DFT results

crystal & symmetry & theory & result \\
\hline
Na2HoMoO4(PO4) & Ibca & DFT-r2SCAN & hole mass (along b) 9.7 m_e; hole mass (along a) 13 m_e; hole mass (along c) 21 m_e \\
SrC2O4·H2O & P-1 & DFT-r2SCAN & hole mass (at 12° from [111]) 4.0 m_e; hole mass (at 10° from [1−10]) 6.2 m_e; hole mass (at 17° from [11−1]) 14 m_e \\
Ag3PS4 & Pmn21 & DFT-r2SCAN & hole mass (along a) 0.59 m_e; hole mass (along b) 1.2 m_e; hole mass (along c) 3.1 m_e \\
KAmSiSe4 & P21 & r2SCAN+rVV10 & hole mass (along b) 0.93 m_e; hole mass (along a) 10 m_e \\
ULu2Ba3O9 & P-3m1 & DFT-r2SCAN & hole mass (in the ab plane) 1.7 m_e; hole mass (along c) 2.2 m_e \\
TaLiF6 & R-3 & DFT-r2SCAN & hole mass (in the ab plane) 15 m_e; hole mass (along c) 12 m_e \\
LuInB2O6 & R-3 & DFT-r2SCAN & hole mass (in the ab plane) 1.3 m_e; hole mass (along c) 3.1 m_e \\
CuBa2LiAs2 & P-6m2 & r2SCAN+rVV10 & hole mass (in the ab plane) 0.24 m_e; hole mass (along c) 1.3 m_e \\